{"compound": "Ga2PtHf2 (100)", "space_group": "C2/m", "system": "thickness t = 9.0 Å", "method": "HISS+SOC", "work function Φ [eV]": 4.29}
{"compound": "post-titanite CaGe2O5", "system": "Fe_Ge (6-fold site), 1 out of 8", "method": "TPSSh", "remark": "doubtful: the result may owe much to the strain of another method's geometry", "calculated widest band gap in the vicinity of the Fermi level [eV]": 2.391, "calculated E_gap (HOMO-LUMO) [eV]": 2.391}
{"compound": "ordered Ba0.5Ca0.5Au", "space_group": "P4/mmm", "method": "HSE06", "D(E) averaged from about 0.2 eV below to about 0.2 eV above EF [states/eV per atom]": 0.581, "mean Fermi velocity ⟨vF⟩ [10⁵ m/s]": 5.895}
{"compound": "ordered AlSb0.5P0.5", "space_group": "I-42d", "method": "GGA-PBEsol", "enthalpy of mixing ΔH_mix from the P42/mnm end members AlP and AlSb [meV atom⁻¹]": 67.12}
{"compound": "Pt2Ni3Cu2Al7", "space_group": "Amm2", "method": "PET-OMat-S (machine-learned potential)", "Debye temperature from elastic wave velocities [K]": 364.7}
{"compound": "Ga4PtRh", "space_group": "P4/mmm", "system": "Zn_Ga, 1 out of 16", "method": "optB88-vdW", "remark": "doubtful: it includes the strain energy of another functional's geometry", "energy of substitution [eV]": 0.20}
{"compound": "FeRbS2O8", "space_group": "P-3", "system": "neutral Fe_S, 36-atom supercell, elemental reference states", "method": "GGA-PBEsol", "remark": "not the ground state", "energy of formation [eV]": 3.03}
{"compound": "alpha-V2O5", "space_group": "Pmmn", "system": "Ni substituting for V, 1 in 8", "method": "r2SCAN+rVV10", "calculated widest band gap in the vicinity of the Fermi level [eV]": 0.735, "calculated E_gap (HOMO-LUMO) [eV]": 0.735, "experiment": "undoped V2O5 (Pmmn): band gap 2.1 eV"}
{"compound": "PtSrPoO6", "space_group": "P312", "system": "neutral Ar_i, 27-atom supercell, elemental reference states", "method": "SCAN", "remark": "doubtful: it includes the strain energy of another functional's geometry", "energy of formation [eV]": 2.46}
{"compound": "Ni3Ti", "space_group": "C2/m", "method": "BEEF-vdW", "remark": "doubtful: the average over energy may be far from the value at the Fermi level itself, and can even change the other way", "D(E) averaged from about 0.4 eV below to about 0.4 eV above EF [states/eV per atom]": 0.366}
{"compound": "Pb3SSeTe", "space_group": "P21/m", "method": "sX-LDA", "calculated energy band gap [eV]": 1.16}
{"compound": "PtRu6Nb5", "space_group": "Immm", "method": "r²SCAN", "lattice parameter a [angstrom]": 4.291, "b [angstrom]": 6.824, "c [angstrom]": 12.77, "ρ [g cm⁻³]": 11.24, "mean nearest-neighbor separation [angstrom]": 2.651, "closest atom–atom distance [angstrom]": 2.611}
{"compound": "Al3Au2IrZrHf2", "space_group": "Amm2", "method": "LDA", "D(E) averaged from about 0.4 eV below to about 0.4 eV above EF [states/eV per atom]": 0.571}
{"compound": "CrCsTe2", "space_group": "R3m", "system": "neutral v_Cr, 28-atom supercell, elemental reference states", "method": "revTPSS", "remark": "doubtful: it includes the strain energy of another functional's geometry", "energy of formation [eV]": 2.24}
{"compound": "AuNa3O2 (100)", "space_group": "P42/mnm", "system": "thickness t = 4.8 Å", "method": "SOGGA", "ionization energy [eV]": 3.05}
{"compound": "CoS2", "space_group": "Pa-3", "method": "HSE06", "calculated energy band gap [eV]": 0.00, "experiment": "band gap 0 eV (a metal, no gap)"}